Formula & Symmetry & Case & Method & Remark & Computed E_g [eV] & experiment \\
\hline
TaNbMoNi & F4̄3m & - & WC & - & 0.00 & - \\
Cd₆SeTe₅ & P4̄m2 & - & B3PW91 & - & 1.79 & - \\
InAl5AsSb5 & P3m1 & - & B1WC & - & 1.32 & - \\
TiCu₂Pt₂ & I4/mmm & - & HSE06 hybrid DFT & - & 0.00 & - \\
GeSi₃ & Pmmn & +3% isotropic strain within the (001) plane & HSE06 hybrid DFT & - & 0.64 & - \\
9R-barium ruthenate & R3̄m & uniaxial strain ∥ [0001]: +0.8% & DFT (PBEsol) & - & 0.00 & - \\
Ti₂SiN & R3m & - & HISS & - & 0.00 & - \\
Ti4Pt4Ge3Si & Amm2 & - & DD-RSH-CAM & - & 1.41 & - \\
BN & F-43m & +1% biaxial strain in the (111) plane, other dimensions held & mTASK & - & 5.55 & unstrained BN (cubic, F-43m): band gap = 6.17 eV (single crystal, indirect, estimated from luminescence, cathodoluminescence) \\
MgCdGe₂As₄ & I4̄ & under an applied pressure of 3 GPa & HSE06 hybrid DFT & - & 1.32 & - \\
GeBi₂SeTe₃ & R3m & +3.6% isotropic strain within the (112̄0) plane & HISS & - & 0.25 & - \\
K₂CdSnS₄ & I4̄2m & ε_biax = +1.5% in the (110) plane, all other strains zero & SCAN0 & - & 4.11 & unstrained K2CdSnS4 (monoclinic): band gap = 2.2 eV \\
CuCo₂Ni₂ & C2/m & - & HSE06 hybrid DFT & doubtful: the cell isn't fully relaxed & 0.00 & - \\
NbPt₂ & Fd3̄m & - & LDA (VWN)+SOC & - & 0.00 & - \\
Ti2WAl3 & P2/m & - & HSE06 hybrid DFT & - & 0.00 & - \\
Ta₂V₄C₃ & P3m1 & cell parameters taken from Ta₂Nb₄C₃ & DFT (PBEsol) & - & 0.00 & - \\
Si₂C₃ & C2/m & - & HSE12 & - & 2.01 & - \\
Ba₄Cd₄SiGe₃ & I4mm & - & DFT-LDA & - & 0.00 & - \\
KCuTe & P6₃/mmc & - & BEEF-vdW & - & 0.58 & - \\
Ba₂CaSbBr₂Cl & P4/mmm & cell parameters taken from Sr₂CaSbBr₂Cl & HISS & - & 1.30 & - \\
B3N2P & Imm2 & -1.5% biaxial strain in the (100) plane & HSE12s & - & 1.72 & - \\
B2 nickel monoaluminide & - & sheared by +6.75% between the [001] and [110] axes & HSE06 hybrid DFT & - & 0.00 & unstrained NiAl (CsCl structure, Pm-3m): band gap = 0 eV (metallic, no gap) \\
AgCuAl₂O₄ & P6̄m2 & +0.5% isotropic strain within the (0001) plane & r2SCAN+rVV10 & - & 1.33 & - \\
Hg₄BrCl₅I₂ & Fmm2 & - & HISS & - & 2.37 & - \\